non-crystalline SiO2 with 4.1 surface OH groups per square nanometer, reaction O-H* + RuCpEt(CO)2 → O-RuEt(CO)2* + CpH (RuCpEt(CO)2 = dicarbonyl(cyclopentadienyl)(ethyl)ruthenium) at a full inhibitor layer of bis(dimethylamino)dimethylsilane (bound by SiMe2(NMe2)2 + H* → SiC4H12N* + C2H7N; 2.1 per nm²), less one molecule per cell,, cell footprint 1.45 nm² by r2SCAN+rVV10 (remark: one patch of a glass that a learned potential made; the reference layer relaxed to a lower form; the slab has a lower form) → QTAIM charge of the reacting O atom at the transition state -1.45 e, QTAIM charge of the reacting H atom at the transition state 0.38 e, QTAIM charge of the reacting Ru atom at the transition state 0.95 e, QTAIM charge of the reacting C atom at the transition state -0.16 e
hydroxylated monoclinic HfO2(-111), with 2.3 terminal OH and 2.3 bridging OH per nm², reaction Mo(CO)6 → Mo(CO)5* + CO, 1.31 nm² cell by r2SCAN+rVV10 → QTAIM charge of the reacting O atom at the transition state -1.26 e, QTAIM charge of the reacting Mo atom at the transition state 1.48 e, QTAIM charge of the reacting C atom at the transition state 1.13 e